Calculated properties

Q: What does r2SCAN+rVV10 give for AgAlSeS (space group Pna21)?
A: The crystallographic density Dx is 4.53 g/cm^3, the E_compound − E_competing phases is 9 meV/atom and the cohesive energy is 3.96 eV/atom.

Q: What does r2SCAN+rVV10 give for InBS3 (space group No. 148)?
A: The crystallographic density Dx is 3.71 g/cm^3, the E_compound − E_competing phases is 79 meV/atom and the cohesive energy is 4.18 eV/atom.

Q: What does r2SCAN meta-GGA give for wolframite-type MgWO4 (space group P2/c)?
A: The crystallographic density Dx is 6.91 g/cm^3, the E_compound − E_competing phases is -99 meV/atom and the cohesive energy is 6.15 eV/atom.
As measured, it has a density of 6.89 g/cm³.

Task: estimate the r2SCAN meta-GGA result for MgRhSn2 (space group No. 63).
Answer: crystallographic density Dx 7.44 g/cm^3, E_compound − E_competing phases -4 meV/atom, cohesive energy 3.82 eV/atom and N(EF) 0.32 per eV per atom

Q: What does r2SCAN+rVV10 give for ZnIn2SnSb4 (space group No. 121)?
A: The crystallographic density Dx is 5.69 g/cm^3, the E_compound − E_competing phases is 5 meV/atom and the cohesive energy is 2.84 eV/atom.

Q: What does r2SCAN meta-GGA give for GaAl3Ge2SbAs3 (space group R3m)?
A: The crystallographic density Dx is 4.41 g/cm^3, the E_compound − E_competing phases is 89 meV/atom and the cohesive energy is 3.59 eV/atom.

Q: What does r2SCAN meta-GGA give for K2NiF4-type Ca2SiO4 (space group I4/mmm)?
A: The crystallographic density Dx is 3.86 g/cm^3, the E_compound − E_competing phases is 153 meV/atom and the cohesive energy is 6.06 eV/atom.
When Ca2SiO4 (form I, monoclinic, P21/c) is measured, the density is 3.27 g/cm³.

Task: estimate the r2SCAN+rVV10 result for NaBi3O3SICl (space group No. 11).
Answer: crystallographic density Dx 7.17 g/cm^3, E_compound − E_competing phases 14 meV/atom and cohesive energy 3.62 eV/atom

Q: What does r2SCAN meta-GGA give for SrRuO3 (space group C2/c)?
A: The crystallographic density Dx is 6.29 g/cm^3 and the cohesive energy is 5.36 eV/atom.
Experimentally, SrRuO3 (orthorhombic perovskite, Pnma) has a density of 6518 kg/m³.

Task: estimate the r2SCAN meta-GGA result for V2W2IrPt3 (space group No. 119).
Answer: crystallographic density Dx 17.84 g/cm^3, E_compound − E_competing phases 56 meV/atom, cohesive energy 6.59 eV/atom and N(EF) 0.46 per eV per atom

Q: What does r2SCAN+rVV10 give for Sn4Se3S5 (space group P3m1)?
A: The crystallographic density Dx is 4.97 g/cm^3, the E_compound − E_competing phases is 10 meV/atom and the cohesive energy is 3.59 eV/atom.

Q: What does r2SCAN meta-GGA give for NaLi3Rh2O6 (space group No. 12)?
A: The crystallographic density Dx is 5.03 g/cm^3, the E_compound − E_competing phases is 15 meV/atom, the cohesive energy is 4.34 eV/atom and the N(EF) is 0.30 per eV per atom.